DFT results

Task: estimate the r²SCAN+rVV10//rev-vdW-DF2 result for the tungsten film growth reaction W(CH$_3$)$_6$(g) + 12 O$_3$(g) → W(s) + 6 CO$_2$(g) + 9 H$_2$(g) + 12 O$_2$(g) (remark: this method missed its lab check, putting depositions too far uphill).
Answer: reaction energy (electronic) -45.02 eV, thermodynamic driving force as ΔG of reaction at 200 °C, each gas at 1 bar -54.74 eV, thermodynamic driving force as ΔG of reaction at 300 °C, each gas at 1 bar -56.50 eV and thermodynamic driving force as ΔG of reaction at 400 °C, each gas at 1 bar -58.26 eV